Calculated properties

Task: estimate the r2SCAN+rVV10 result for the etch step *RuOCl + *Cl → RuOCl2(g) (the Ru is an adatom, and takes Cl from the terrace) on Ru(0001) with 1.0×10¹⁴ Cl/cm² on its terrace (A = 1.01 nm² per surface cell) (remark: not checked against measurements; the open-shell product is less sure).
Answer: reaction energy (to the separated products) 6.06 eV and desorption energy of the gaseous product 5.14 eV

Task: estimate the optB88-vdW//rev-vdW-DF2 result for the reaction Ta(CH3O)2(NH3)* → Ta(CH3O)2* + NH3* on N-terminated ε-TaN(10-11) (remark: this method puts whole depositions too far uphill).
Answer: reaction energy (each species adsorbed separately) -0.61 eV

Q: What does r2SCAN+rVV10//rev-vdW-DF2 give for the reaction Co(CH3C(O)CHC(CH2)O)(acac)* → Co(acac)* + CH3C(O)CHC(CH2)O* on Si-terminated CoSi2(111) (acac: acetylacetonate) (remark: this method puts whole depositions too far uphill)?
A: The reaction energy (each species adsorbed separately) is -0.82 eV.

Task: estimate the RPBE//rev-vdW-DF2 result for the reaction SiC* → C* + Si* on Al-terminated RuAl(100) (remark: not checked against measurements).
Answer: reaction energy (each species adsorbed separately) -0.06 eV

Task: estimate the r2SCAN+rVV10//rev-vdW-DF2 result for IrAl(110), Al/Ir-terminated: CO* → C* + O* (remark: not checked against measurements).
Answer: reaction energy (each species adsorbed separately) 1.54 eV

Task: estimate the optB88-vdW//rev-vdW-DF2 result for the reaction SiCl* + H* → HCl* + Si* on Mo/Si-terminated tetragonal MoSi2(110) (remark: not checked against measurements).
Answer: reaction energy (each species adsorbed separately) 0.78 eV

Q: What does r2SCAN+rVV10//rev-vdW-DF2 give for CH$_3$OH* → CH$_3$* + OH* on CO/Rh(111) (CO precoverage = 9.9 nm⁻²) (lateral cell area: 1.01 nm²) (remark: not checked against measurements; the slab's lower magnetic state isn't used)?
A: The reaction energy (each species adsorbed separately) is 0.45 eV.

Task: estimate the r2SCAN+rVV10//rev-vdW-DF2 result for cyclo[CH(SiI$_3$)CHCHCHCH]* -> cyclo[CH(SiI$_2$)CHCHCHCH]* + I* on Si-terminated TaSi$_2$(10$\bar{1}$2) (remark: not checked against measurements; the surface itself rearranges).
Answer: reaction energy (each species adsorbed separately) -1.55 eV

Q: What does rev-vdW-DF2 give for CHCCHCHC* dissociation into CCHCHC* and CH* on Co(0001) (remark: not checked against measurements)?
A: The reaction energy (each species adsorbed separately) is 0.38 eV.

Q: What does r2SCAN+rVV10 give for the reaction SiH2CH3* → SiH(CH3)* + H* (decomposition of an adsorbed fragment; the group's H moves to a surface Si atom that is bonded to its site, and its Si atom bonds to a surface Si atom that is bonded to its site) at neighbouring atoms of two dimers in one row (Si-SiH2CH3 and Si-H) on clean Si(001)-(2×1) apart from the reaction site (lateral cell area of 2.36 nm²) (remark: not checked against measurements; a bare dimer is flat rather than buckled in some state)?
A: The reaction energy is -0.18 eV.

Task: estimate the HSE06-D3(BJ)//r2SCAN+rVV10 result for the reaction BuCCH → C6H9* + H* (by C-H scission; BuCCH = 1-hexyne) on OH-terminated amorphous Al$_2$O$_3$ (7.2 OH nm⁻²) (slab cell with a surface area of 1.11 nm²) (remark: not checked against measurements; one patch of a glass that a learned potential made; the slab has a lower form).
Answer: reaction energy (from the separated reactants to the adsorbed products) -0.24 eV

Q: What does r2SCAN+rVV10//rev-vdW-DF2 give for Rh(C₂H₅)Cl₂* + H* → RhCl₂* + C₂H₆* on RhAl(110) (Al/Rh termination) (remark: this method puts whole depositions too far uphill)?
A: The reaction energy (each species adsorbed separately) is -0.34 eV.

Q: What does optB88-vdW//rev-vdW-DF2 give for CNH$_2$* → CNH* + H* on Si/Ti-terminated Ti$_5$Si$_3$(0001) (remark: not checked against measurements; the program warned about an electronic state)?
A: The reaction energy (each species adsorbed separately) is -1.40 eV.

Task: estimate the rev-vdW-DF2//r2SCAN+rVV10 result for the etch step *NbF + *F → NbF2(g) (the Nb is an adatom, and takes F from the terrace) on Nb(110) with 0.8×10¹⁴ F/cm² on its terrace (A = 1.23 nm² per surface cell) (remark: not checked against measurements; the open-shell product is less sure).
Answer: reaction energy (to the separated products) 4.16 eV and desorption energy of the gaseous product 4.59 eV

Q: What does r2SCAN+rVV10//rev-vdW-DF2 give for the reaction cyclo[CH2CH2CH2CHCH]* → cyclo[CH2CH2CHCHCH]* + H* on W(110) (remark: not checked against measurements)?
A: The reaction energy (each species adsorbed separately) is -0.40 eV.

Q: What does optB88-vdW//rev-vdW-DF2 give for the reaction SiH$_3$I* → SiH$_2$I* + H* on Ru/Si-terminated CsCl-type RuSi(110) (remark: not checked against measurements; a pose with a barely broken bond is lower)?
A: The reaction energy (each species adsorbed separately) is -0.20 eV.

Task: estimate the rev-vdW-DF2 result for the reaction Ti(CH3)* + H* → Ti* + CH4* on Si-terminated TiSi(210) (axes b < c < a) (remark: this method puts whole depositions too far uphill).
Answer: reaction energy (each species adsorbed separately) 0.32 eV

Q: What does rev-vdW-DF2//r2SCAN+rVV10 give for the reaction N-H* + PH3 → N-PH2* + H2 on amorphous Si3N4 with 4.3 NH2 and 4.3 NH per nm² (1.16 nm² cell) (remark: not checked against measurements; its edge-sharing tetrahedra may be unusually reactive; one patch of a glass that a learned potential made; the slab has a lower form)?
A: The reaction energy (from the separated reactants to the adsorbed products) is 0.15 eV, the reaction energy (from the separated reactants to the separated products) is 0.24 eV and the desorption energy of the gaseous product is 0.09 eV.

Q: What does RPBE//rev-vdW-DF2 give for CH$_2$CHC(C)O* → CHCHC(C)O* + H* on Mo(321) (remark: not checked against measurements)?
A: The reaction energy (each species adsorbed separately) is -0.23 eV.

Task: estimate the PBE0-D3(BJ) on r2SCAN+rVV10 geometries result for the reaction Si-H + H2 → Si-H + H2 of one molecule with one Si-H bond in hydrogenated amorphous silicon carbonitride (SiCN:H) with 39% H (modelled as Si36N22C28H54) (at one 1.48 Å bond picked for a low transition state, with the attacked Si bonded to 1 H and 3 C, and the leaving H to 1 Si) (remark: the same calculation in r2SCAN+rVV10 missed its lab check on reaction energies; the glass is a bond-switching model; an exchange, so it measures only a rearrangement of the glass).
Answer: reaction energy (from the free gas and the empty glass, with the by-product removed to the gas, negative if favourable) 0.00 eV

Q: What does rev-vdW-DF2 give for the reaction Al(CH3CH(CH2)CH3)2(CH3)* → Al(CH3CH(CH2)CH3)(CH3)* + CH3CH(CH2)CH3* on Al-terminated γ-TiAl(110) (remark: this method puts whole depositions too far uphill)?
A: The reaction energy (each species adsorbed separately) is -0.18 eV.

Task: estimate the rev-vdW-DF2//r2SCAN+rVV10 result for the reaction H* + H* → H2(g) (recombinative desorption) at neighbouring atoms of two dimers in one row (Ge-H and Ge-H) on H-terminated Ge$_{0.875}$Sn$_{0.125}$(001)-(2×1), pseudomorphically strained to Ge (−1.9%) (lateral cell area of 2.56 nm²) (remark: not checked against measurements; one random arrangement of the alloy).
Answer: reaction energy (to the separated products) 1.01 eV, reaction energy (to the adsorbed products, before desorption) 0.95 eV and desorption energy of the gaseous product 0.06 eV

Task: estimate the RPBE//rev-vdW-DF2 result for the reaction cyclo[C(CH2CH3)(SiI2)CHCHCHCH]* → cyclo[C(CH2CH3)(SiI)CHCHCHCH]* + I* on Si-terminated IrSi(011) (axes b < a < c) (remark: not checked against measurements).
Answer: reaction energy (each species adsorbed separately) -0.33 eV

Q: What does RPBE//rev-vdW-DF2 give for the surface reaction Hf(NH)I(ads) → Hf(HI)N(ads) on HfN(100) with Hf/N termination (remark: this method puts whole depositions too far uphill; the program warned about an electronic state)?
A: The reaction energy (each species adsorbed separately) is 2.90 eV.